compound  space group  functional  result
Dion–Jacobson layered perovskite CsLaNb$_2$O$_7$  -  r²SCAN  in-plane electron effective mass m*$_{ab}$ 0.38 m₀
RbTlF$_4$  Pbcm, orthorhombic  r²SCAN  electron effective mass m$_e$* along the c direction 0.70 m₀; effective mass of electrons along the crystallographic b axis 0.72 m₀; electron m* (∥ a) 0.87 m₀
Na$_6$SbP  P-6m2, hexagonal  r2SCAN+rVV10  in-plane electron effective mass m*$_{ab}$ 0.14 m₀; electron effective mass m$_e$* along the c direction 0.13 m₀
CaNb$_2$F$_{12}$  C2, monoclinic  r2SCAN+rVV10  m$_e$* at 3° from c 13 m₀
CsRbSnTeS$_2$  C2/m, monoclinic  r2SCAN+rVV10  m$_e$* at 19° from c 0.51 m₀; effective mass of electrons along the crystallographic b axis 0.76 m₀; electron eff. mass (19° off the (100) normal) 1.9 m₀
BeSnAsP  Cc, monoclinic  r²SCAN  electron effective mass at 3° from the a axis 0.25 m₀; effective mass of electrons along the crystallographic b axis 0.25 m₀; electron effective mass at 3° from the normal to the ab plane 1.6 m₀
InHfSbO$_6$  P-31c, trigonal  r²SCAN  in-plane electron effective mass m*$_{ab}$ 0.32 m₀; electron effective mass m$_e$* along the c direction 0.37 m₀
V3SBr6Cl  Cm  r2SCAN+U+rVV10  electron effective mass at 7° from the a axis 11 m₀; effective mass of electrons along the crystallographic b axis 17 m₀; electron effective mass at 7° from the normal to the ab plane 25 m₀